{"compound": "ordered Ba₀.₅Sr₀.₅S", "space_group": "P4/nmm, tetragonal", "system": "at 600 K", "method": "r2SCAN+rVV10", "κ_L,a [W m⁻¹ K⁻¹]": 2.8, "lattice thermal conductivity along [010] [W m⁻¹ K⁻¹]": 2.8, "lattice thermal conductivity along [001] [W m⁻¹ K⁻¹]": 2.0}